Simulation summary

| Formula | Space group | Functional | abs(CQ) for O [MHz] | Position of the highest-frequency peak in the oxygen NQR spectrum [MHz] |
|---|---|---|---|---|
| As2 Mn1 O2 Sr2 Zn2 | I4/mmm | DFT-r2SCAN | 2.31 | 0.647 |